Hf2CSe MAX phase, neutral Se antisite on the C site, 32-atom cell
functional: AM05
electronic DOS in a window of about ±0.4 eV centered on the Fermi energy: 0.291 states/eV per atom